Simulation summary

α-cristobalite SiO2(101) with a single-silanol density of 4.9 nm⁻², band of the O-H stretch of OH bonded to Hf (the lower in wavenumber of 2 such; one mode per cell) at the reacting site after the step Hf-O-H* + SiH(NMe2)3 → Hf-O-SiH(NMe2)2* + HNMe2 (earlier: HfCl4 binds at O-H and loses Cl as HCl, then H2O replaces the grafted group's Cl with OH, releasing HCl (three times)), 1.6 nm² cell by rev-vdW-DF2 (remark: such values missed their lab check in r2SCAN+rVV10; the product may have lower forms) → harmonic vibrational frequency 3688 1/cm
pristine Ir(111), band of the Mo-O stretch of O bonded to Ir and Mo (one mode per cell) at the reacting site after the step MoO2Cl* → MoO2* + Cl* (earlier: MoO2Cl2 dissociates at its bond to Cl), 1.0 nm² cell by GGA-PBEsol (remark: such values missed their lab check in r2SCAN+rVV10; the product may have lower forms) → harmonic vibrational frequency 756 1/cm
otherwise H-passivated Si(001)-(2×1) surface, band of the Si-Cl stretch of Cl bonded to Si (one mode per cell) at the reacting site before the step Cl* + H* → HCl(g) (with one atom from each of two neighbouring top atoms that aren't dimerised (SiH-Cl and SiH-H); each site atom also has an outer H), 2.4 nm² cell by rev-vdW-DF2 → harmonic vibrational frequency 510 1/cm
hydroxyl-covered (0001) face of alpha-Al2O3 with 15.3 bridged OH groups/nm², band of the bend of OH bonded to two Al (the 3rd highest in wavenumber of 4 such; one mode per cell) at the reacting site after the step O-H* + Si(nPr)Cl3 → O-Si(nPr)Cl2* + HCl, 1.4 nm² cell by r2SCAN+rVV10 (remark: such values missed their lab check in r2SCAN+rVV10; the product may have lower forms) → harmonic vibrational frequency 825 1/cm, ω_harm (D in place of H) 666 1/cm